DFT results

Within PET-MAD-S 1.6 (machine-learned potential), KIF2 [P63/mmc] (remark: without LO-TO splitting) is found to have a highest optical phonon frequency at Γ of 482 cm^-1.